1. low-density a-InGaZnO₄ model with ρ = 5.53 g·cm⁻³, Zn atom (bonded to 4 O; 2.50 Å from the defect) at interstitial H (charge -1; as a hydroxyl; nearest metals Zn at 2.5 Å, Zn at 2.5 Å, In at 2.6 Å, Ga at 2.7 Å and Ga at 2.9 Å): HSE06 on r²SCAN geometries (remark: such values missed their lab check; a learned potential made the glass; metals trap two of the electrons, and in HSE06 such forms are almost never as stable as charge +1) nuclear quadrupole coupling constant C_Q of ⁶⁷Zn -15.4 MHz